formula; system; theory; result
gaseous Ti(NH2)3(NMe2); name: triamido(dimethylamido)titanium; ωB97M-V//ωB97X-D3(BJ); "proportion of Ti 3d character in the extra electron's orbital in the optimised anion structure 88 %; proportion of H 1s character in the extra electron's orbital in the optimised anion structure 6 %; portion of the geometry-optimised anion's extra-electron orbital falling outside the shells occupied in the free atoms 5 %; RMS radius of the excess-electron orbital in the relaxed anion 1.1 Å"
gaseous TiCp(NMe2)3; name: (cyclopentadienyl)tris(dimethylamido)titanium; ωB97M-V//ωB97X-D3(BJ); "proportion of Ti 3d character in the extra electron's orbital in the optimised anion structure 89 %; proportion of C 2p character in the extra electron's orbital in the optimised anion structure 6 %; RMS radius of the excess-electron orbital in the relaxed anion 1.3 Å"
gaseous TiCl3(OSiH3); name: trichloro(siloxo)titanium; ωB97M-V//ωB97X-D3(BJ); "proportion of Ti 3d character in the extra electron's orbital in the optimised anion structure 72 %; proportion of Cl 3p character in the extra electron's orbital in the optimised anion structure 16 %; portion of the geometry-optimised anion's extra-electron orbital falling outside the shells occupied in the free atoms 9 %; RMS radius of the excess-electron orbital in the relaxed anion 1.3 Å"